First-principles data

MgCu2O4 (I41/amd), neutral F interstitial, 28-atom cell by DFT-HSE06 => calculated widest band gap in the vicinity of the Fermi level 1.756 eV, calculated ε(lowest unoccupied) − ε(highest occupied) 1.756 eV, net spin magnetic moment per cell 1 μ_B, maximum site-projected spin moment 0.672 μ_B
Rh$_2$Pt (I4/mmm), (100)-oriented surface, 8.1 Å slab by mBEEF => density of states within about 0.2 eV of the Fermi energy 1.670 states/eV per atom